DFT results

| formula | symmetry | system | theory | result |
|---|---|---|---|---|
| trigonal HfV₈MoW₂ | No. 156 | - | r²SCAN | electronic DOS in a window of about ±0.4 eV centered on the Fermi energy 0.676 states/eV per atom; mixing enthalpy with respect to P3m1 HfV₈W₃ and P3m1 HfV₈Mo₃ 0.631 meV/atom |
| trigonal Nb₆FeAs₂ | No. 157 | - | r²SCAN | electronic DOS in a window of about ±0.4 eV centered on the Fermi energy 0.648 states/eV per atom |
| tetragonal TmBi₂O₄Cl | No. 123 | point defect v_Bi⁰, 32 atoms/cell | GGA-PBEsol | electronic DOS in a window of about ±0.4 eV centered on the Fermi energy 0.773 states/eV per atom; electron spin polarization in an energy window around E_F -69.62 %; net spin magnetic moment per cell 10.87 Bohr magnetons; highest spin moment of any atom 1.946 Bohr magnetons |
| cubic ZrNbW₄ | No. 216 | point defect Sc_Zr, 1/4 substitution | rev-vdW-DF2 | electronic DOS in a window of about ±0.4 eV centered on the Fermi energy 0.528 states/eV per atom |